Computed values

Crystal & System & Functional & Remark & Result \\
\hline
slab model of the tetragonal Hf$_{0.5}$Zr$_{0.5}$O$_2$ (001) surface (P42/nmc, free-standing, 6 cation layers) & indexed on a 3.6 × 3.6 × 5.2 Å cell, Hf and Zr in alternate planes, with 1 × (O added as a peroxide) on each face per 26 Å² cell & LDA on r2SCAN+rVV10 geometries & not checked against measurements; the bare film is only metastable; it may have no barrier to the lower form; only metastable & energy change from the bare film (per O added as a peroxide, taking up O2, negative if favorable) -0.423 eV \\
free-standing (101) slab of polar orthorhombic (Pca21) ZrO$_2$ with 8 cation layers & polar axis c, with 2 × (OH⁻ added on the positive face and H⁺ added on the negative face) per 37 Å² cell & PBEsol on r2SCAN+rVV10 geometries & not checked against measurements; includes the effect of the field from its faces' net charge; the bare film is only metastable; it may have no barrier to the lower form; only metastable & energy change from the bare film (per pair of charges put on the faces, taking up H2O, negative if favorable) -1.974 eV \\
slab model of the tetragonal HfO$_2$ (101) surface (P42/nmc, free-standing, 5 cation layers) & indexed on a 3.6 × 3.6 × 5.2 Å cell, with 1 H2O taken up on each face per 45 Å² cell & LDA on r2SCAN+rVV10 geometries & the same calculation in r2SCAN+rVV10 missed its lab check; the bare film is only metastable & energy change from the bare film (per H2O taken up, negative if favorable) -2.101 eV \\